First-principles data

Q: What does PBE0-D3(BJ)//ωB97X-D3(BJ) give for the gas-phase dissociative ionization e⁻ + SnMe3I → SnMe3 + I⁺ + 2 e⁻ (remark: not checked against measurements)?
A: The reaction threshold energy from thermochemistry at 0 K is 13.44 eV.

Task: estimate the DFT-HSE06 result for a pair made of substitutional Au and substitutional N (AuSi–NSi) in diamond cubic silicon (charge -1, spin 1/2, about Cs symmetry, nucleus: Si with 4 Si at 2.36 to 2.37 Å, 5.9 Å from the atom with the most spin, mean of 2 alike) (remark: the isotropic part lacks core polarization).
Answer: ²⁹Si A-tensor principal component of least magnitude -27.5 MHz, median-magnitude eigenvalue of A(²⁹Si) -28.5 MHz and ²⁹Si HF tensor principal value Aii (largest in magnitude) -40.3 MHz